Computed values

Task: estimate the r²SCAN result for Al$_2$BeB$_{28}$ (P1).
Answer: energy above hull 0.0 meV/atom, cohesive energy 6.01 eV/atom and density 2.49 g/cm³

Q: What does r²SCAN+U give for Ca4Zn3FeSi8O24 (P1)?
A: The volume is 11.2 Å³ per atom.

Q: What does r²SCAN give for NiHf$_3$ (Pm$\bar{3}$n)?
A: The energy of formation is 0.00 eV per atom.

Task: estimate the r²SCAN result for Al$_3$Zr$_5$ (I4/mcm).
Answer: mean Bader basin volume (Zr) 18.7 Å³ and mean Bader basin volume (Al) 24.1 Å³

Q: What does r²SCAN give for Pd$_3$Sr$_2$Ge (R$\bar{3}$m)?
A: The permittivity at 633 nm (ε1) is -5.8 and the permittivity at 633 nm (ε2) is 14.

Task: estimate the r²SCAN result for ZnPdMg (Imma).
Answer: mean Bader basin volume (Mg) 6.6 Å³, mean Bader basin volume (Pd) 25.4 Å³ and mean Bader basin volume (Zn) 16.4 Å³

Q: What does r²SCAN give for recoil-free γ-ray resonance absorption by tin-119 in SnGa$_3$Au$_4$Ca$_2$ (P$\bar{4}$m2)?
A: The isomer shift against CaSnO3 or SnO2 (Sn) is 1.92 mm/s, the quadrupole splitting (Sn) is 0.74 mm/s, the field gradient Vzz (Sn) is -8.92 ×10²¹ V/m² and the field gradient's asymmetry (Sn) is 0.00.

Q: What does r²SCAN give for SnAu$_4$Cu$_4$ (I4/m)?
A: The permittivity at 633 nm (ε1) is -12 and the permittivity at 633 nm (ε2) is 12.

Q: What does r²SCAN give for NpP$_2$IO$_8$ (P$\bar{1}$)?
A: The site moments (I) is 0.08 μB.

Q: What does r²SCAN+rVV10 give for RbBi2Cl7 (Cmmm)?
A: The hole mass (along c) is 0.47 m_e, the hole mass (along a) is 0.69 m_e and the hole mass (along b) is 0.72 m_e.

Q: What does r²SCAN+rVV10 give for ThRb$_2$I$_2$Cl$_4$ (I4/mmm)?
A: The electron density of states mass is 7.7 m_e, the effective density of conduction states at 300 K is 5.3e+20 per cm³, the distance to the next conduction band is 0.13 eV, the hole mass is 2.4 m_e, the hole density of states mass is 4.1 m_e and the effective density of valence states at 300 K is 2.1e+20 per cm³.

Task: estimate the r²SCAN+rVV10 shifted to the HSE06 gap result for WKRb$_2$S$_4$ (I$\bar{4}$).
Answer: refractive index at 589 nm (across c) 1.86 and refractive index at 589 nm (along c) 2.09